Simulation summary

Fe₂Ba₂As₄O₁₁ in I4/mcm, No. 140 was studied in r²SCAN+U, where its dNN(As–O) equals 1.76 Å, its dNN(Fe–O) equals 1.79 Å and its dNN(Ba–O) equals 2.77 Å. Within r2SCAN meta-GGA, orthorhombic silver tantalate is found to have a dNN(Ta–O) of 1.99 Å and a dNN(Ag–O) of 2.44 Å. YCeBa₂O₅ in Cmc2₁, No. 36 was studied in r²SCAN+U, where its dNN(Y–O) equals 2.22 Å, its dNN(Ce–O) equals 2.23 Å and its dNN(Ba–O) equals 2.54 Å. Cs2TiTe2Se in P-1 was studied in r²SCAN+rVV10, where its dNN(Ti–Se) equals 2.45 Å, its dNN(Ti–Te) equals 2.54 Å and its dNN(Cs–Se) equals 3.77 Å. Within r2SCAN meta-GGA, Zn₂RhGe₂ in C2/m, No. 12 is found to have a dNN(Rh–Ge) of 2.47 Å, a dNN(Zn–Ge) of 2.54 Å and a dNN(Rh–Zn) of 2.59 Å. Within r2SCAN meta-GGA, NiNbB₂ in Pnma, No. 62 is found to have a minimum B–B interatomic distance of 1.74 Å, a dNN(Ni–B) of 2.05 Å and a dNN(Nb–B) of 2.42 Å. Within r2SCAN meta-GGA, NpCuSe₂ in P2₁/c, No. 14 is found to have a dNN(Cu–Se) of 2.44 Å and a dNN(Np–Se) of 2.95 Å. AcMnCuH6 in P-6m2 was studied in r2SCAN meta-GGA, where its dNN(Mn–H) equals 1.72 Å, its dNN(Cu–H) equals 1.76 Å and its dNN(Ac–H) equals 2.62 Å. Within r2SCAN meta-GGA, ordered In₀.₁₈₇₅Ga₀.₈₁₂₅ in Pmm2, No. 25 is found to have a minimum Ga–Ga interatomic distance of 2.65 Å and a dNN(In–Ga) of 2.89 Å. Within r2SCAN meta-GGA, Y2Pt4AgAl3 in P-4m2 is found to have a dNN(Pt–Al) of 2.42 Å, a dNN(Pt–Ag) of 2.71 Å and a dNN(Y–Pt) of 3.02 Å. Within r2SCAN meta-GGA, Mg2Co5P3 in Cmc21 is found to have a dNN(Co–P) of 2.17 Å, a dNN(Mg–P) of 2.47 Å and a dNN(Mg–Co) of 2.61 Å. Within r²SCAN+rVV10, C₈H₂₀N₄P₂S₂ in P2₁/c, No. 14 is found to have a dNN(H–N) of 1.02 Å, a dNN(C–H) of 1.09 Å, a dNN(C–N) of 1.30 Å, a dNN(P–N) of 1.69 Å and a dNN(P–S) of 1.95 Å.